{"formula": "Sn3As2P", "sg": "I4/mmm", "xc": "r2SCAN meta-GGA", "arsenic 4p band centre (filled states only, Fermi level at zero) [eV]": -3.33, "occupation n_3p per P atom": 3.7, "phosphorus 3p band centre (filled states only, Fermi level at zero) [eV]": -3.28}
{"formula": "LaPTe", "sg": "Pnma", "xc": "r2SCAN+rVV10", "tellurium 5s band centre (filled states only, Fermi level at zero) [eV]": -10.63, "occupation n_5p per Te atom": 4.4, "tellurium 5p band centre (filled states only, Fermi level at zero) [eV]": -2.25}